DFT results

According to RPBE at r²SCAN's lattice, a Si_Hf-Va_Hf pair in o-hafnia [#29] (defect charge -4, C1 point symmetry) has a bond length Si-O (the shortest at the defect) of 1.588 Å.